First-principles data

| Compound | Symmetry | Theory | Result |
|---|---|---|---|
| SrSiOSe2 | P2_12_12_1 | MACE-MPA-0 (machine-learned potential) | average volume per atom 24 Å^3/atom |
| CuZrN2 | P3m1 | GGA-PBEsol | min. optical phonon freq. at Γ (imag. as negative) 96.77 cm^-1 |
| beryllium telluride BeTe | P-3m1 | rev-vdW-DF2 | average volume per atom 23 Å^3/atom |
| Ta2W5 | R-3m | GGA-PBEsol | min. optical phonon freq. at Γ (imag. as negative) 135.7 cm^-1 |
| potassium lithium chromium hydride K2LiCrH6 | P-3m1 | WC | net magnetic moment μ 0.3 Bohr magnetons per atom |
| barium lead titanium selenide BaPbTiSe4 | P2_1/m | LAK | effective mass of electrons 0.74 m₀ |
| Nb2Pt | I4/mcm | PBEsol+DMFT | largest long-lived d-shell local moment in the paramagnetic state 0.106 μB; maximum short-time (τ = 0) d-shell moment 1.750 μB; mass enhancement factor 1.110 |
| scandium silicide ScSi2 | C2/m | GGA-PBEsol | electronic density of states near the Fermi level (within about 0.2 eV) 0.417 states/eV per atom |